DFT results

Sc₄C₂SbAs [#187], (112̄0)-plane biaxial strain: -0.5%; DFT-PBEsol; mean density of states in a window of roughly ±0.2 eV centred on EF 0.288 states/eV per atom; elastic strain energy 0.563 meV atom⁻¹; ⟨σ∥⟩ (tension positive) -1.030 GPa
SrAg₂Se₂ [#15], at the lattice parameters of SrAg₂Te₂; DFT-HSE06; average nearest-neighbor distance 2.812 Å; average Se-site bond length (first coordination sphere) 2.752 Å
MoReTe4 [P-6m2]; r2SCAN+rVV10; mean density of states in a window of roughly ±0.2 eV centred on EF 0.558 states/eV per atom
SrPtF₆ [#225], (001)-plane biaxial strain: +3%; DFT-HSE06; theoretical band gap Eg 4.8 eV
C₄H₈N₃O₄As [#1], at 0.5 gigapascals; N12 (remark: doubtful); hole effective mass mh* harmonically averaged over directions 5.219 m_e
NaZn₄As₃ [#166], under uniaxial strain of -0.8% in the [112̄0] direction; DFT-PBEsol; mean density of states in a window of roughly ±0.2 eV centred on EF 0.062 states/eV per atom; elastic strain energy 0.395 meV atom⁻¹; uniaxial stress (+ tensile, − compressive) -0.678 GPa
ordered In₀.₇₅Al₀.₂₅P₀.₅Sb₀.₅ [#156]; DFT-r2SCAN; mean atomic volume 29 Å³/atom
chromium diboride [#166], (101̄0)-plane biaxial strain: +1.2%; DFT-HSE06; mean density of states in a window of roughly ±0.2 eV centred on EF 0.209 states/eV per atom
Ca₂NiAu₃Ga₄ [#115], (100)-plane biaxial strain: +3.6%; HISS (remark: doubtful); mean density of states in a window of roughly ±0.2 eV centred on EF 0.353 states/eV per atom; elastic strain energy 15.06 meV atom⁻¹
Hf₃S₃Se₂Te [#156]; MS1; mean density of states in a window of roughly ±0.2 eV centred on EF 0.180 states/eV per atom
ZnBe₂S₂Se [#21]; DFT-PBEsol; effective mass of electrons 0.29 m_e
Co3AgCu4 [Cm], +3.38% shear strain between [100] and [010]; DFT-HSE06 (remark: doubtful: the cells may be in different spin or electronic states, so their differences needn't come from the stated change); mean density of states in a window of roughly ±0.2 eV centred on EF 0.299 states/eV per atom; spin polarization near the Fermi level -21.63 %; maximum site-projected spin moment 2.089 μ_B
Ni₃Cu₇ [#12], (010)-plane biaxial strain: +3%; DFT-r2SCAN; mean density of states in a window of roughly ±0.2 eV centred on EF 0.591 states/eV per atom; elastic strain energy 8.420 meV atom⁻¹; ⟨σ∥⟩ (tension positive) 3.443 GPa
Fr₄ZnP₂ [#166]; DFT-PBEsol; K0 15 GPa
Cu3Fe7Ni2Pd2 [P4mm]; SevenNet-0 (machine-learned potential); mean atomic volume 12 Å³/atom
α-carbon monoxide; rev-vdW-DF2; theoretical min. direct gap 5.817 eV
lutetium(III) selenide [#166], at the lattice parameters of Lu₂S₃; HSE06+D3(BJ); strong optical absorption onset E_onset at 10 μm⁻¹ 2.912 eV; reflectance (589 nm) 25.20 %; n at 589 nm 3.016; extinction coefficient k at 589 nm 0.001; n at 193 nm 2.172; extinction coefficient k at 193 nm 1.476
Mg2LaBiO6 [R3]; DFT (LDA); theoretical min. direct gap 1.701 eV
C7H8N4Te [P21], -1% biaxial strain in the (010) plane; MACE-MPA-0+D3(BJ) (machine-learned potential); mean atomic volume 11 Å³/atom
ZnY2SiN4 [I-42m]; GW (G₀W₀@r2SCAN); theoretical band gap Eg 1.8 eV
TlI-type tin(II) sulfide, under uniaxial strain of +1.6% in the [010] direction; r2SCAN+rVV10; strong optical absorption onset E_onset at 10 μm⁻¹ 1.521 eV; reflectance (589 nm) 48.33 %; n at 589 nm 5.031; extinction coefficient k at 589 nm 1.605; n at 193 nm 1.269; extinction coefficient k at 193 nm 2.091 [measured: unstrained SnS (orthorhombic): refractive index 3.6 (single crystal, infrared, extrapolated to zero wavelength, excluding lattice and free-carrier parts, infrared reflection)]
TaW₇ [#65]; DFT-HSE06; ΔEf -0.1 eV/atom
ScNb₂O₆ [#4], under uniaxial strain of +1% in the [100] direction; DFT-r2SCAN; d_max from Nb to its first coordination shell 2.083 Å; average Poisson strain -0.377 %
Fe5Ga2Si [I4/mmm], -0.75% biaxial strain in the (001) plane; DFT-PBEsol; elastic strain energy 1.407 meV atom⁻¹; ⟨σ∥⟩ (tension positive) -2.658 GPa